Computed values

MgP₂ (C2/m, monoclinic) by r2SCAN+rVV10 → hyperbolic bandwidth 1.51 eV, CIE 1976 a,b chroma 9, L* 62.6, a* value 0.00, CIELAB yellow-blue coordinate b* 9, minimum ħω_p over polarizations 0.67 eV
MAB phase Mn2AlB2 (Cmmm) by DFT (r2SCAN) → hyperbolic bandwidth 0.00 eV, CIE 1976 a,b chroma 3, L* 73, a* value 3, CIELAB yellow-blue coordinate b* 1, minimum ħω_p over polarizations 3.52 eV
ZnLa₃Cl₃ (Pm3̄m, cubic) by DFT (r2SCAN) → hyperbolic bandwidth 0.00 eV, CIE 1976 a,b chroma 12, L* 67, a* value -1, CIELAB yellow-blue coordinate b* 11.5, solar absorptivity of a planar surface 56 %
Rh₆HoGe₄ (P6̄m2, hexagonal) by DFT (r2SCAN) → hyperbolic bandwidth 0.00 eV, CIE 1976 a,b chroma 3, L* 76, a* value 3, CIELAB yellow-blue coordinate b* 0.0, minimum ħω_p over polarizations 2.97 eV
SnHgS (Cmme, orthorhombic) by r2SCAN+rVV10 → hyperbolic bandwidth 0.02 eV, CIE 1976 a,b chroma 4, L* 75, a* value -1, CIELAB yellow-blue coordinate b* -4, minimum ħω_p over polarizations 3.12 eV
Pd₅MgTe (P4/mmm, tetragonal) by DFT (r2SCAN) → hyperbolic bandwidth 0.00 eV, CIE 1976 a,b chroma 3.5, L* 83, a* value 0.00, CIELAB yellow-blue coordinate b* 3, minimum ħω_p over polarizations 3.00 eV
TiNiSi-type NiMnSi by DFT (r2SCAN) → hyperbolic bandwidth 0.00 eV, CIE 1976 a,b chroma 1, L* 77, a* value 1, CIELAB yellow-blue coordinate b* 1, minimum ħω_p over polarizations 2.87 eV
MnMoV₆ (R3̄m, rhombohedral) by DFT (r2SCAN) → hyperbolic bandwidth 0.00 eV, CIE 1976 a,b chroma 2, L* 80, a* value 1, CIELAB yellow-blue coordinate b* 2, minimum ħω_p over polarizations 4.29 eV
Ho2Al3Si2 (C2/m) by DFT (r2SCAN) → hyperbolic bandwidth 0.00 eV, CIE 1976 a,b chroma 1, L* 80.2, a* value 0.00, CIELAB yellow-blue coordinate b* -1, minimum ħω_p over polarizations 3.93 eV
NiMoP (P6̄2m, hexagonal) by DFT (r2SCAN) → hyperbolic bandwidth 0.00 eV, CIE 1976 a,b chroma 1, L* 75.6, a* value 0.00, CIELAB yellow-blue coordinate b* 1, minimum ħω_p over polarizations 2.61 eV
C16 Zr2Ni (I4/mcm) by DFT (r2SCAN) → hyperbolic bandwidth 0.00 eV, CIE 1976 a,b chroma 8, L* 82.7, a* value -1, CIELAB yellow-blue coordinate b* 8, minimum ħω_p over polarizations 2.72 eV
Mg3Pd4Bi (R-3m) by DFT (r2SCAN) → hyperbolic bandwidth 0.00 eV, CIE 1976 a,b chroma 8, L* 78, a* value 5, CIELAB yellow-blue coordinate b* 6, minimum ħω_p over polarizations 4.43 eV
LaPd2Al2 (P4/nmm) by DFT (r2SCAN) → hyperbolic bandwidth 0.00 eV, CIE 1976 a,b chroma 10, L* 82, a* value -1, CIELAB yellow-blue coordinate b* 10, minimum ħω_p over polarizations 2.76 eV
Al₂AuSc (Cmcm, orthorhombic) by DFT (r2SCAN) → hyperbolic bandwidth 0.00 eV, CIE 1976 a,b chroma 5, L* 80, a* value -2, CIELAB yellow-blue coordinate b* 4, minimum ħω_p over polarizations 3.39 eV
Zr₃P (P4₂/n, tetragonal) by DFT (r2SCAN) → hyperbolic bandwidth 0.00 eV, CIE 1976 a,b chroma 4, L* 80, a* value 0.00, CIELAB yellow-blue coordinate b* 4, minimum ħω_p over polarizations 1.45 eV
Zr10Sn3Bi3 (P-62m) by DFT (r2SCAN) → hyperbolic bandwidth 0.00 eV, CIE 1976 a,b chroma 6, L* 75.8, a* value -3, CIELAB yellow-blue coordinate b* 5, minimum ħω_p over polarizations 1.33 eV